DFT results

LAK on r²SCAN geometries predicts that an H atom (of a hydroxyl; nearest O at 0.968 and 2.07 Å; its O has Ga at 1.92 Å (which has 5 O), In at 2.12 Å (5 O)) at an O vacancy holding two H (charge +2; as one H on metal and a hydroxyl; the missing O was bonded to 3 Ga; nearest metals Ga at 1.9 Å, Ga at 1.9 Å, Ga at 3.1 Å, Ga at 3.8 Å and Ga at 3.9 Å) in amorphous indium-gallium oxide (1:5 In:Ga) (remark: such values missed their lab check, which had only other elements; a learned potential made the glass) has a ²H quadrupole coupling constant C_Q of 0.289 MHz and an EFG asymmetry parameter η of 0.03.
r2SCAN gives an H atom (of a hydroxyl; nearest O at 0.981 and 1.97 Å; its O has In at 2.29 Å (which has 6 O), In at 2.40 Å (6 O), In at 2.44 Å (6 O)) at interstitial H (charge +1; as a hydroxyl; nearest metals In at 2.5 Å, In at 2.7 Å, In at 2.9 Å, In at 3.2 Å and In at 3.3 Å) in amorphous In-Ga oxide (In:Ga = 3:1) (remark: such values missed their lab check, which had only other elements; a learned potential made the glass) a ²H quadrupole coupling constant C_Q of 0.250 MHz and an EFG asymmetry parameter η of 0.07.
HSE06 on r²SCAN geometries gives an H atom (of a hydroxyl; nearest O at 0.973 and 2.23 Å; its O has Ga at 1.86 Å (which has 5 O), In at 2.28 Å (5 O)) at interstitial H (charge +1; as a hydroxyl; nearest metals Ga at 2.5 Å, In at 2.9 Å, In at 2.9 Å, Ga at 3.0 Å and Ga at 3.2 Å) in amorphous indium-gallium oxide (1:2 In:Ga) (remark: such values missed their lab check, which had only other elements; a learned potential made the glass; the structure isn't a minimum in HSE06) a ²H quadrupole coupling constant C_Q of 0.273 MHz and an EFG asymmetry parameter η of 0.06.
r2SCAN gives an H atom (of a hydroxyl; nearest O at 0.986 and 1.79 Å; its O has Ga at 1.94 Å (which has 4 O), Zn at 2.03 Å (4 O), Zn at 2.28 Å (5 O)) at interstitial H (charge -1; as a hydroxyl; nearest metals Zn at 2.4 Å, Ga at 2.4 Å, Zn at 2.4 Å, Zn at 2.7 Å and Ga at 3.1 Å) in amorphous phase of In-Ga-Zn-O with 2:1:3 cation stoichiometry (remark: such values missed their lab check, which had only other elements; a learned potential made the glass; it may ionize in a larger cell; metals trap two of the electrons, and in HSE06 such forms are almost never as stable as charge +1) a ²H quadrupole coupling constant C_Q of 0.227 MHz and an EFG asymmetry parameter η of 0.04.
LAK on r²SCAN geometries gives an H atom (of a hydroxyl; nearest O at 1.022 and 1.58 Å; its O has In at 2.11 Å (which has 6 O), In at 2.24 Å (6 O), In at 2.40 Å (5 O)) at interstitial H (charge -1; as a hydroxyl; nearest metals In at 2.4 Å, In at 2.5 Å, In at 2.7 Å, In at 2.9 Å and In at 2.9 Å) in amorphous In2O3 (remark: such values missed their lab check, which had only other elements; a learned potential made the glass; it may ionize in a larger cell; metals trap two of the electrons, and in HSE06 such forms are almost never as stable as charge +1; includes a lasting rearrangement of the glass) a ²H quadrupole coupling constant C_Q of 0.142 MHz and an EFG asymmetry parameter η of 0.16.